LiCaBi [Pnma] by r2SCAN => magnetic moment 0.0 μB/atom
Cr1 Li3 O8 V4 [#12] by r2SCAN+U => shear modulus 95 GPa, Young's modulus 237 GPa
N3 Sc2 Y1 [#164] by r2SCAN => lattice thermal conductivity along c at 300 K by the Boltzmann equation in r2SCAN 14.85 W/(m K)
Cs2TlRuF6 [Fm-3m] by HSE06 => theoretical least direct gap 2.70 eV
Sm2Fe5Co12C [C2/m] by r2SCAN => density 8.46 g/cm³, energy above competing phases 126 meV/atom, states at Fermi level 0.77 per eV per atom
F6 Hg1 Na2 [#58] by r2SCAN => shear modulus 13 GPa, Young's modulus 35 GPa
Bi1 O4 Rb3 [#161], wavelength: 295, thickness: 2000, diameter: 50, bias: 3, gap: HSE06, bands: semilocal by AMSET (on r2SCAN's bands) => mobility of electrons in the photodiode 7.3 cm²/(V s), mobility of holes in the photodiode 0.0 cm²/(V s)
B1 S3 Tm4 [#166] by PBEsol => volume 19 Å³/atom